DFT results

crystal & system & functional & remark & eQV_zz/h at the ⁷⁵As nucleus [MHz] & asymmetry parameter η & spin-up minus spin-down electron count in the atom's Voronoi cell [electrons] & net s-electron spin within the atom's projector augmented-wave sphere [electrons] & PAW-sphere p spin population of the atom [electrons] & integrated d spin density inside the atomic PAW sphere [electrons] \\
\hline
cubic AsGa & defect pair of Se substituting for As and interstitial H, charge +1, spin 1/2, about C3v symmetry, nucleus: As with 4 Ga at 2.42 to 2.45 Å, 4.61 Å from the atom with the most spin, mean of 3 alike & DFT-HSE06 & this charge is never the stable one & -11.2 & 0.82 & 0.035 & 0.001 & 0.016 & 0.001 \\